First-principles data

| Formula | Space group | System | Method | Remark | Result |
|---|---|---|---|---|---|
| YAgZn2 | Fm-3m | - | PET-OMat-S (machine-learned potential) | - | shear modulus (VRH average) 18.66 GPa; Hill-averaged Young's modulus 51.52 GPa; Voigt-Reuss-Hill Poisson ratio ν_VRH 0.381; longitudinal wave velocity of the polycrystalline aggregate 3.655 km/s; polycrystalline shear wave velocity 1.604 km/s; θD from elastic constants 203.0 K |
| orthorhombic lithium oxide Li2O | Pnma | +0.8% strain applied along the [100] axis | DFT (r2SCAN) | doubtful: the cell may not be fully relaxed | strain-induced change in total energy -0.006 meV per atom |
| cubic TaMn4Ru intermetallic | F-43m | - | DFT (r2SCAN) | - | computed energy band gap 0.0 eV |
| thortveitite-type Ge2O7Sc2 | - | (100)-plane biaxial strain: +1.5%, cell clamped out of plane | MACE-MPA-0+D3(BJ) (machine-learned potential) | - | strain-induced change in total energy 5.523 meV per atom; average in-plane stress (tensile positive) 4.529 GPa |